DFT results

Mn3Sb2 (space group R-3m), (10-11) surface, 9.0-Å-thick slab
functional: DFT (r2SCAN)
computed band gap: 0.00 eV